DFT results

* K<sub>2</sub>CuVSe<sub>4</sub> (Fddd): r²SCAN energy of formation -1.1 eV per atom
* Mg5Hg3 (P63/mcm): r²SCAN energy of formation -0.2 eV per atom [observed: formation enthalpy = -217 kJ/mol for Mg5Hg3 (298 K, Knudsen effusion mass spectrometry)]
* Ti<sub>3</sub>Ni<sub>4</sub>Si<sub>4</sub> (Immm): r²SCAN energy of formation -0.8 eV per atom
* GaSiTe (R-3m): HSE06+D3 energy of formation -0.2 eV per atom
* CdI2-type SiS<sub>2</sub>: HSE06+D3 energy of formation -0.7 eV per atom [observed: SiS2 (Ibam): formation enthalpy = -250.6 kJ/mol (298 K)]
* Ca<sub>3</sub>Al<sub>2</sub>N<sub>4</sub> (C2/c): r2SCAN+rVV10 energy of formation -1.4 eV per atom
* M-SbOF: HSE06+D3 energy of formation -1.8 eV per atom
* NdNiGa2 (Cmmm): BEEF-vdW energy of formation -0.6 eV per atom